Calculations on a molybdenum interstitial (Mo_i) in Al7BN8 (Cm) (atomically ordered alloy) with DD-RSH-CAM (remark: a lower state may be missing; a further charge may be stable; this method missed its lab check) yield a highest stable charge of 5 e.

Calculations on the reaction NH2(surface) + 1/2 F2(g) → F(surface) + 1/2 N2(g) + H2(g) on α-cristobalite SiO2(101) in reconstructed form, with surface NH2, after F substitution of 1.2 NH2 per nm² (1.63 nm² supercell) with RPBE//r²SCAN+rVV10 (remark: not checked against measurements; the surface is metastable, as it has a lower form) yield a mean reaction energy (from zero up to this coverage) of -2.86 eV.

With PBE0-D3(BJ)//ωB97X-D3(BJ), we obtain for the ligand redistribution WOF4(g) + GeH4(g) → WH(O)F3(g) + GeH3F(g) (remark: not checked against measurements) a reaction enthalpy at 298 K of 81.1 kJ/mol.

Calculations on rutile GeO2 (P42/mnm) with Hf on 2.08% of the Ge sites (7.5×10²⁰ cm⁻³) (periodic array of neutral dopants, at the undoped r2SCAN lattice, no spin-orbit coupling) with TASK on r²SCAN geometries (remark: not checked against measurements) yield a shift of the valence band edge on doping (aligned at the host's cores) of -0.006 eV, a spectral weight kept by the valence band edge of 99 %, a share of the valence band edge on Hf of 0.0 %, a shift of the conduction band edge on doping (aligned at the host's cores) of 0.105 eV, a spectral weight kept by the conduction band edge of 97 % and a share of the conduction band edge on Hf of 0.2 %.

Calculations on Mg on Zr's site in monoclinic ZrO2 (P21/c) (net spin 1 μB at charge -1 and 0 μB at charge -2) with HISS (remark: one charge is never the lowest (negative U); the host also self-traps holes; from an extrapolated curve; such barriers missed their lab check, and real ones can be far lower) yield a classical capture barrier from the configuration-coordinate curves (hole capture at charge -2) of 0.00 eV.

With ωB97M-V/C-PCM//B3LYP-D4, we obtain for aqueous Si-N bond scission in SiF3-NHSiH3 (a cluster representing silicon nitride) by H3PO4 in the presence of H3O⁺ (3 additional explicit water molecules, 1 M preassociated etchant, associative pathway) (remark: this method missed its lab check) a Gibbs energy of the reactant complex relative to the separated reactants (25 °C) of 47.5 kJ/mol, a Gibbs energy of the first intermediate relative to the separated reactants (adduct, 25 °C) of 44.0 kJ/mol, a Gibbs energy of the second transition state relative to the separated reactants (H transfer, 25 °C) of 61.0 kJ/mol, a Gibbs energy of the second intermediate relative to the separated reactants (adduct, 25 °C) of 8.2 kJ/mol, a Gibbs energy of the third transition state relative to the separated reactants (Si-O forms and H transfer, 25 °C) of 6.1 kJ/mol and a Gibbs energy of the third intermediate relative to the separated reactants (adduct, 25 °C) of -21.2 kJ/mol.

With binary-encounter-Bethe (BEB) theory on G0W0 levels//ωB97X-D3(BJ), we obtain for gaseous Ni(CO)2(SMe2) (name: dicarbonyl(dimethyl sulfide)nickel) (remark: not checked against measurements) a total electron-impact ionization cross section at 50 eV of 18.6 Å², a total electron-impact ionization cross section at 70 eV of 20.3 Å², a total electron-impact ionization cross section at 100 eV of 20.5 Å², a total electron-impact ionization cross section at 200 eV of 17.6 Å², a total electron-impact ionization cross section at 500 eV of 11.2 Å² and a total electron-impact ionization cross section at 1000 eV of 7.02 Å².

With r²SCAN+rVV10, we obtain for the band of the wag of CH2 bonded to C and N (mixed with the umbrella of CH3 bonded to C; one mode per cell) at the reacting site after the step N-Hf(NH2)(NEtMe)2* + NH3 → N-Hf(NH2)2(NEtMe)* + HNEtMe (earlier: Hf(NEtMe)4 binds at N-H and loses NEtMe as HNEtMe, then NH3 replaces the grafted group's NEtMe with NH2, releasing HNEtMe) on β-Si3N4(0001) with 6.0 NH2 and 6.0 NH per nm² (1.5 nm² cell) (remark: the product may have lower forms) a share of the named motion in the band of 42 %.

Calculations on a zirconium–boron defect pair (Zr_Al–B_Al) in wurtzite aluminum nitride (charge -1, spin 1, about Cs symmetry, nucleus: N with 1 B at 1.45 Å, 2 Al at 1.91 Å and 1 Zr at 2.13 Å, 2.13 Å from the atom with the most spin) with hybrid DFT (HSE06) (remark: sensitive to the k-mesh) yield a principal ¹⁴N hyperfine value (smallest in size) of 8.30 MHz, a principal ¹⁴N hyperfine value (middle in size) of 8.48 MHz, a principal ¹⁴N hyperfine value (largest in size) of 12.1 MHz and a core-polarization part of the isotropic ¹⁴N hyperfine coupling of -0.53 MHz.

With DFT (r2SCAN), we obtain for the nitrogen-vacancy–oxygen complex near the interface of SiO2-capped GaN(1-100) (0.5 Å from interface 1 on the GaN side) (remark: one site in one model; includes a wider rearrangement of the stack; the carrier is trapped on other atoms nearby; not checked against measurements) a binding energy (positive if bound) relative to a free O atom (charge 0 before and after) of 7.33 eV and a binding energy (positive if bound) relative to a free O atom (Fermi level at the CBM of GaN) of 7.53 eV.

With RPBE on r²SCAN+rVV10 geometries, we obtain for a shorted capacitor of monoclinic (P21/c) Hf0.5Zr0.5O2 (001) between O-ended IrO2(100) electrodes (8 cation planes thick, ordered alloy, clamped to the polar phase's lattice, twofold axis a along the polar phase's long axis, rutile IrO2 strained to fit the film, abrupt single-domain model) (remark: not checked against measurements; the reference film became distorted at an interface) an energy relative to the same capacitor with a polar film of -30 meV per formula unit and a part of the energy relative to the polar capacitor that comes from the two interfaces and the field of 0.42 J/m².

Calculations on the reaction (CH3)2NNH2* → CH3N(CH2)NH2* + H* on Ir(111) precovered with 1.9 (EtCp) per nm² (1.61 nm² cell) with optB88-vdW//rev-vdW-DF2 (remark: the same calculation in rev-vdW-DF2 missed its lab check on clean surfaces' barriers; any barrier to entering the layer is left out) yield an energy of the transition state relative to the gas-phase reactant of -0.50 eV.

Calculations on an In atom (with a share of the trapped electrons; neighbours O at 2.13, 2.20, 2.29 and 2.32 Å; nearest metal Ga at 2.86 Å; 1.69 Å from the defect) at an O vacancy (charge 0; the missing O was bonded to 1 In and 2 Ga; nearest metals Ga at 1.4 Å, In at 1.7 Å, Ga at 2.6 Å, Ga at 3.5 Å and Ga at 3.5 Å) in amorphous In-Ga-O with In:Ga = 1:5 with HSE06 ΔSCF on r²SCAN geometries (remark: not checked against measurements; a learned potential made the glass; includes a lasting rearrangement of the glass) yield a core-level In 3d binding-energy shift (relative to its element's mean in the defect-free film) of -0.73 eV.

Calculations on the SiH3-SiH3 silicon cluster model with its Si-Si bond oxidized by H2O2 in aqueous solution (1 M etchant, +4 explicit H2O, multi-step oxidation) with ωB97M-V/C-PCM//B3LYP-D4 (remark: this method missed its lab check) yield a Gibbs energy of the reactant complex relative to the separated reactants (25 °C) of 32.5 kJ/mol, a Gibbs energy of the intermediate relative to the separated reactants (with the bond whole, 25 °C) of 108.7 kJ/mol, a Gibbs energy of the second transition state relative to the separated reactants (Si-O forms, Si-Si breaks, O-O breaks and H transfer, 25 °C) of 133.4 kJ/mol and a Gibbs energy of the product complex relative to the separated reactants (25 °C) of -477.9 kJ/mol.

With DFT (r2SCAN), we obtain for a free-standing 3.08 nm thick (111) film of Rh (Fm-3m) (14 atomic layers, with 8 H atoms/nm² adsorbed in an ordered layer on the top face) (remark: magnetic here, unlike the bulk, perhaps spuriously) a relaxed interlayer spacing (layers 1 and 2 from the top) of 2.186 Å, a relaxed interlayer spacing (layers 2 and 3 from the top) of 2.183 Å and a relaxed interlayer spacing (layers 3 and 4 from the top) of 2.200 Å.

With RPBE on r²SCAN+rVV10 geometries, we obtain for a wurtzite Al0.67Sc0.33N(0001) film sandwiched between two Mo(110) electrodes under short-circuit boundary conditions (8 cation planes thick, ordered alloy with zigzag chains of the rarer cation, bcc Mo strained to fit the film, abrupt single-domain model, with Al in place of the metal of the electrode's first plane at its top interface, polarized away from the top interface) (remark: not checked against measurements; an electrode reconstructed) an out-of-plane electric field in the film (negative if it opposes the polarization) of 4.0 MV/cm.

Calculations on conversion of surface-bound Mo(N(CH3)2)4 into Mo(CH3NCH2)(N(CH3)2)3* and an adsorbed H atom on a (321) molybdenum surface with a coadsorbed CH3 layer of 5.4 per nm² (supercell area of 1.67 nm²) with harmonic transition-state theory on RPBE//rev-vdW-DF2 (remark: the layer rearranges into a higher form than its reference, and a lower one may exist; the search may have missed a lower arrangement of the layer; may be too fast, as any rise to the separated fragments isn't counted; the reactant is unbound in this method, so this means little) yield a log10 of the forward rate constant in s⁻¹ (200 °C) of 8.5, a log10 of the forward rate constant in s⁻¹ (300 °C) of 9.4 and a log10 of the forward rate constant in s⁻¹ (400 °C) of 10.0.

Calculations on the aqueous cleavage of the Si-C bond of Si(OH)3-CH2F (a cluster model of a low-k film, as made or after a plasma) by acid hydrolysis with H3O⁺ (associative pathway, 3 additional explicit waters, etchant concentration 1 mol/L) with PBE0-D3(BJ)/SMD//B3LYP-D4 (remark: this method missed its lab check; probably too high, as the hydronium must stay beside the bond) yield a Gibbs energy barrier at 25 °C (largest rise from the reactants or any minimum reached first) of 189.7 kJ/mol and a log10 of the Eyring rate per bond in s⁻¹ (25 °C, 1 mol/L of etchant) of -20.4.

With r²SCAN+rVV10, we obtain for monolayer NbOI2 in the NbOI2-type structure (biaxial strain ε = -1%, relaxation started from a polar configuration) (remark: this method missed its lab check) a polar displacement of the metals along the metal-oxygen chain axis of 0.048 Å.

Calculations on the reaction Ti(CH3CH(CH2)O)(CH3CH(CH3)O)3* → Ti(CH3CH(CH3)O)3* + CH3CH(CH2)O* on Si/Ti-terminated Ti5Si3(0001) with RPBE//rev-vdW-DF2 (remark: the program warned about an electronic state; the barrier may be too low, as DFT didn't follow the whole path; the top lies below the separated reactants or products) yield an activation barrier from the adsorbed reactant of -0.02 eV.

Calculations on GaSb (gallium antimonide) (F-43m) (pure shear stress on the (111) plane in the [-1-12] direction) with DFT (r2SCAN) yield a lowest phonon frequency (over a small supercell's wavevectors without the translations, negative if imaginary, at 24.5% shear strain) of -0.34 THz.

With r²SCAN+rVV10, we obtain for the reaction AsH3(g) + Cl* → AsH2* + HCl(g) (exchange with a surface group; the two bonds swap partners) at a surface Ge atom on Ge(001)-2x1:Cl (2.56 nm² supercell) a length of the new As-Ge bond in the product of 2.43 Å.

Calculations on a single H atom interacting with a perfect free-standing monolayer of 1H-WS2 with r²SCAN+rVV10 (remark: r2SCAN+rVV10 missed the one such barrier measured; bonds of the sheet break open; the atom probably desorbs more easily than it passes) yield a barrier to pass through the sheet from where it lands of 1.01 eV.

Calculations on an added Cl atom (bonded to 5 Ti at 2.45 to 2.50 Å; in the electrode's outer plane) at Cl on N's site (in the electrode's outer plane) in a stack of monoclinic ZrO2(010) between TiN(001) electrodes with 5.5 more O per nm² with LAK ΔSCF on r²SCAN geometries (remark: atoms' shifts narrowly missed their lab check; one small model of the interface; the oxide's binding energies are probably too high) yield a core-level Cl 2p3/2 binding energy (from the Fermi level, calibrated to one measured line) of 200.46 eV.

With DFT (r2SCAN), we obtain for titanium in place of an tungsten atom in amorphous W39Si23N38 (mean value over the sites sampled) (remark: a learned potential made the glass) a Bader charge of Ti of 1.50 e, a Bader volume of Ti of 9.7 Å³, a magnetic moment of Ti of 0 μB and a distance from Ti to its nearest atom of 2.03 Å.

With HSE06+D3(BJ)//r²SCAN+rVV10, we obtain for a cluster of 4 Fe atoms on the bare GaAs(110) surface (unreacted with the surface) (remark: the same calculation in r2SCAN+rVV10 missed its lab check; an atom lies within the surface; the two forms lie at unlike depths, so it's no preference of shape; rests on an intact structure that is metastable against reacting with the surface; its magnetic state differs between methods; the flat form isn't level) an energy of the heaped or upright form less the flat-lying form of -0.56 eV.

Calculations on the 10 O atoms (those within 4 Å of the defect) at interstitial H (charge -1; as H on metal; nearest metals Ga at 1.5 Å, Ga at 2.5 Å, Ga at 2.8 Å, Ga at 3.0 Å and Ga at 3.1 Å) in amorphous Ga-Zn oxide (Ga:Zn = 2:1) with DFT (r2SCAN) (remark: not checked against measurements; a learned potential made the glass; usually not the lowest form at this charge; without the cell's charged background, about 0.2 eV higher per unit of positive charge) yield a mean initial-state O 1s binding-energy shift (relative to the same atoms without the defect) of 0.03 eV.

Calculations on a threefold-coordinated Ga with a dangling bond, bonded to two As and one O, near the interface of Al2O3 on the cation-terminated In0.5Ga0.5As(001) surface (0.5 Å into the In0.5Ga0.5As from interface 1, the upper cation-terminated (001) face of In0.5Ga0.5As against Al2O3, total charge 0, reaction: Ga• + HF → Ga-F + H) with r²SCAN+rVV10 (remark: one path at one site in one model; the released atom ends up bonded, not free; an end point may not be fully relaxed; the path dips below its start; the reactants have a lower arrangement; not checked against measurements) yield an energy of the initial state relative to the neutral dangling bond alone and HF in the gas of -0.59 eV.

Calculations on a P vacancy near the interface of HfO2 on In-terminated InP(001) (2.0 Å into the InP from interface 2, the lower cation-terminated (001) face of InP against HfO2, at a site bonded to 4 In) with hybrid DFT (HSE06) (remark: one site in one model) yield a net spin moment (charge state +2) of 1 μB, a shortest distance across the vacancy, In-In (charge state +2) of 3.78 Å and a largest Hirshfeld spin of one atom, on In (charge state +2) of 0.24 μB.

With LAK on r²SCAN geometries, we obtain for a Zn atom (bonded to 5 O; 2.29 Å from the defect) at an O vacancy with one H 3.7 Å away (charge -1; as H on metal; the missing O was bonded to 1 Ga and 3 Zn; the metals nearest to the vacant site are Ga at 1.3 Å, Ga at 1.7 Å, Zn at 2.3 Å, Zn at 3.3 Å and Zn at 3.4 Å) in amorphous In-Ga-Zn oxide (In:Ga:Zn = 1:3:6) (remark: such values missed their lab check; a learned potential made the glass; metals trap two of the electrons, and in HSE06 such forms are almost never as stable as charge +1) a quadrupole coupling C_Q of ⁶⁷Zn of 18.7 MHz.

Calculations on a C atom (in C7H13N2Ti; bonded to H, 2 C and Ti; one of 5 alike) of the adsorbed product of the step N-Ti(C5H5)(NMe2)2* + NH3 → N-Ti(C5H5)(NH2)(NMe2)* + HNMe2 (earlier: TiCp(NMe2)3 binds at N-H and loses NMe2 as HNMe2) on TiN(111), with a full layer of NH in the places of the next N (coverage 1.08 per nm²) with r²SCAN+rVV10 (remark: an idealized termination; the product may have lower forms) yield a bond length C-H of 1.08 Å, a shortest bond length C-C of 1.40 Å, a longest bond length C-C of 1.41 Å, a bond length C-Ti of 2.47 Å and a height above the adsorbate-free surface's top heavy atom of 4.2 Å.

Calculations on the gas-phase abstraction Pt(CH3)2(cod) + NH2 → Pt(cyclo[CH2CH2CHCHCH2CHCHCH])(CH3)2 + NH3 (cod: 1,5-cyclooctadiene) with PW6B95-D3(BJ)//ωB97X-D3(BJ) (remark: the same calculation in ωB97M-V missed its lab check on transition metals' reaction enthalpies) yield a reaction enthalpy at 298 K of -81.0 kJ/mol.